Calculated properties

## amorphous InZnO_x (In/Zn = 1/5), Zn atom (bonded to 3 O and 1 H; to 3 O without the defect; 1.64 Å from the defect) at interstitial H (charge -1; as H on metal; nearest metals Zn at 1.6 Å, Zn at 1.6 Å, Zn at 2.6 Å, Zn at 2.7 Å and Zn at 2.9 Å)
LAK on r2SCAN geometries results
remark: such values missed their lab check; a learned potential made the glass; the structure isn't a minimum in HSE06; usually not the lowest form at this charge; includes a lasting rearrangement of the glass; the sign means little, as η is near 1
⁶⁷Zn NMR quadrupolar coupling parameter C_Q: -11.8 MHz